Task: estimate the DFT (r2SCAN) result for the (001) surface of La6SnBi in P4/mmm (ending in LaBi over 2 La).
Answer: work function 2.63 eV

Q: What does DFT (r2SCAN) give for a (001) slab of alpha-PtTi (top layer Ti, then Pt)?
A: The work function is 3.88 eV.

Task: estimate the DFT (r2SCAN) result for a (001) slab of Fe3Cu2Sr4O8Se2 in I4/mmm (top layer a half layer of Cu, then Se).
Answer: work function 5.25 eV

Task: estimate the DFT (r2SCAN) result for a (010) slab of Zn5Rh8B4 in Cmmm (top layer 2 Rh, then Rh).
Answer: work function 4.42 eV

Q: What does DFT (r2SCAN) give for a (11-21) slab of InAuLa in P-62m (top layer 2 Au, then 2 La)?
A: The work function is 3.20 eV.

Q: What does DFT (r2SCAN) give for a (100) slab of δ-HgTi3 (top layer TiHg, then 2 Ti)?
A: The work function is 3.87 eV.

Task: estimate the DFT (r2SCAN) result for a (111) slab of Ga3Ru in P4_2/mnm (top layer 2 Ga, then Ru).
Answer: work function 4.47 eV

Task: estimate the DFT (r2SCAN) result for a (0001) slab of OsZrAs in P-62m (top layer Zr3As, then Os3As2).
Answer: work function 4.03 eV

Q: What does DFT (r2SCAN) give for a (10-10) slab of Ni2In-type AlZr2 (top layer 2 Zr, then ZrAl)?
A: The work function is 3.25 eV.

Q: What does DFT (r2SCAN) give for a (013) slab of Mg3Y2La3 in Immm (top layer Y, then Mg)?
A: The work function is 3.20 eV.

Q: What does DFT (r2SCAN) give for the (110) surface of PuPt in Cmcm (ending in Pu over Pt)?
A: The work function is 2.41 eV.

Task: estimate the DFT (r2SCAN) result for a (001) slab of Ga4CuPtSc2 in Amm2 (top layer Pt, then 2 Ga).
Answer: work function 4.54 eV

Task: estimate the DFT (r2SCAN) result for a (111) slab of CdNi4Tm in F-43m (top layer Cd, then Ni).
Answer: work function 4.43 eV

Task: estimate the r2SCAN+rVV10 result for a (0001) slab of FeY6Sb2 in P-62m (top layer Y3Sb2, then Y3Fe).
Answer: work function 3.25 eV

Q: What does r2SCAN+rVV10 give for a (10-12) slab of RhNi2Te6 in P-31m (top layer a half layer of Te, then a half layer of Te, Ni, a half layer of Te and Rh)?
A: The work function is 4.83 eV.

Q: What does DFT (r2SCAN) give for a (101) slab of MnP-type tungsten monophosphide (top layer P, then P and W)?
A: The work function is 4.72 eV.

Q: What does DFT (r2SCAN) give for a (001) slab of Ni2SrP4 in Fddd (top layer 2 P, then Ni)?
A: The work function is 5.35 eV.

Task: estimate the DFT (r2SCAN) result for a (10-10) slab of zirconium in P6_3/mmc (top layer Zr, then 2 Zr).
Answer: work function 3.85 eV
Experiment gives Zr (α, P63/mmc) a work function of 4.05 eV.

Task: estimate the DFT (r2SCAN) result for a (001) slab of manganese disilicide in P4/mmm (top layer Si, then Mn).
Answer: work function 4.98 eV

Task: estimate the DFT (r2SCAN) result for a (100) slab of half-Heusler titanium nickel stannide in F-43m (top layer Ni, then TiSn).
Answer: work function 3.94 eV

Q: What does DFT (r2SCAN) give for a (100) slab of CoFeY2Ge2C in Cm (top layer Ge, then Co)?
A: The work function is 4.70 eV.

Task: estimate the DFT (r2SCAN) result for the (110) surface of Mn23C6 in Fm-3m (ending in Mn9C2 over 5 Mn and C).
Answer: work function 4.03 eV

Task: estimate the DFT (r2SCAN) result for a (101) slab of PdCoZnO4 in Imma (top layer Zn, then 3 O).
Answer: work function 5.32 eV

Q: What does DFT (r2SCAN) give for a (110) slab of GaY3N in Pm-3m (top layer a half layer of Y, then YGaN)?
A: The work function is 2.69 eV.